Calculated properties

LAK on r²SCAN geometries gives an O atom (bonded to 1 In, 2 Ga and 1 Zn; 3.18 Å from the defect) at interstitial H (charge +1; as a hydroxyl; nearest metals Zn at 2.3 Å, In at 2.7 Å, In at 2.7 Å, In at 2.8 Å and Zn at 3.0 Å) in amorphous InGaZnO4 (cooled at 3 K/ps) (remark: such values missed their lab check; a learned potential made the glass) an oxygen-17 quadrupolar coupling C_Q of 3.17 MHz. LAK on r²SCAN geometries gives an O atom (neighbours Ga at 1.85 Å (which has 4 O), In at 2.14 Å (5 O), In at 2.16 Å (4 O), In at 2.62 Å (6 O); 2.67 Å from the defect) at interstitial H (charge -1; as H on metal; nearest metals In at 1.9 Å, In at 1.9 Å, In at 2.9 Å, Zn at 3.3 Å and Ga at 3.4 Å) in amorphous In-Ga-Zn oxide (In:Ga:Zn = 2:1:1) (remark: such values missed their lab check; a learned potential made the glass; usually not the lowest form at this charge) an oxygen-17 quadrupolar coupling C_Q of 3.75 MHz and an electric field gradient asymmetry parameter of 0.46. LAK on r²SCAN geometries gives an O atom (bonded to 4 In; 3.99 Å from the defect) at an O vacancy holding one H (charge +1; as H on metal; the missing O was bonded to 3 In and 1 Zn; nearest metals In at 2.1 Å, In at 2.3 Å, Zn at 2.3 Å, In at 2.4 Å and Zn at 3.2 Å) in amorphous In-Ga-Zn-O (In:Ga:Zn = 4:2:3) (remark: such values missed their lab check; a learned potential made the glass) an oxygen-17 quadrupolar coupling C_Q of -3.19 MHz. r²SCAN gives an O atom (bonded to 1 In and 2 Ga at 1.86 to 2.15 Å) in amorphous In-Ga-O with In:Ga = 1:1 (defect-free, quenched sample 4) (remark: such values missed their lab check; a learned potential made the glass) an oxygen-17 quadrupolar coupling C_Q of 4.19 MHz and an electric field gradient asymmetry parameter of 0.51. HSE06 on r²SCAN geometries predicts that an O atom (bonded to 2 Ga and 1 Zn; 3.95 Å from the defect) at an O vacancy holding two H (charge +2; as one H on metal and a hydroxyl; the missing O was bonded to 1 Ga and 3 Zn; nearest metals Ga at 1.8 Å, Zn at 2.1 Å, Zn at 2.3 Å, Zn at 2.8 Å and Zn at 3.3 Å) in amorphous In-Ga-Zn-O (In:Ga:Zn = 1:3:6) (remark: such values missed their lab check; a learned potential made the glass; the structure isn't a minimum in HSE06) has an oxygen-17 quadrupolar coupling C_Q of 5.21 MHz. HSE06 on r²SCAN geometries predicts that an O atom (bonded to 1 In and 2 Ga; 3.02 Å from the defect) at an O vacancy holding one H (charge +1; as H on metal; the missing O was bonded to 1 In and 2 Ga; nearest metals Zn at 2.0 Å, In at 2.3 Å, Ga at 2.7 Å, Ga at 3.1 Å and Ga at 3.4 Å) in amorphous In-Ga-Zn-O (In:Ga:Zn = 1:4:1) (remark: such values missed their lab check; a learned potential made the glass; includes a lasting rearrangement of the glass) has an oxygen-17 quadrupolar coupling C_Q of 6.46 MHz. r²SCAN gives an O atom (bonded to 1 In, 1 Ga and 1 Zn; 2.63 Å from the defect) at an O vacancy holding one H (charge +1; as H on metal; the missing O was bonded to 1 In, 1 Ga and 2 Zn; nearest metals Ga at 1.7 Å, Zn at 2.1 Å, Zn at 2.3 Å, In at 2.8 Å and Ga at 3.5 Å) in amorphous In-Ga-Zn oxide (In:Ga:Zn = 1:3:2) (remark: such values missed their lab check; a learned potential made the glass) an oxygen-17 quadrupolar coupling C_Q of 5.33 MHz and an electric field gradient asymmetry parameter of 0.58. r²SCAN predicts that an O atom (bonded to 3 In and 1 Zn; 2.71 Å from the defect) at an O vacancy holding one H (charge +1; as H on metal; the missing O was bonded to 3 In; nearest metals In at 2.0 Å, In at 2.3 Å, In at 2.5 Å, Zn at 3.6 Å and In at 3.7 Å) in amorphous In-Ga-Zn-O (In:Ga:Zn = 3:1:2) (remark: such values missed their lab check; a learned potential made the glass) has an oxygen-17 quadrupolar coupling C_Q of -1.91 MHz and an electric field gradient asymmetry parameter of 0.60.